Simulation summary

formula, symmetry, system, theory, result
AuGaTe3, "P-1, No. 2", -, DFT (PBEsol), bulk modulus B0 21 GPa
RbGaSbH, "P3m1, No. 156", "neutral neon interstitial, supercell of 36 atoms", hybrid DFT (HSE06), computed width of the largest electronic gap close to EF 1.384 eV; computed ε(lowest unoccupied) − ε(highest occupied) 1.384 eV
Na2ThF6, P-31m, -, DFT (PBEsol), formation energy from the elements -3.50 eV/atom
ordered PbSnS0.5Te1.25Se0.25, "P2/m, No. 10", -, vdW-DF3-opt1, ΔH_mix relative to Pb2Sn2SSe3 (R-3m) and Pb2Sn2STe3 (R-3m) 5.548 meV per atom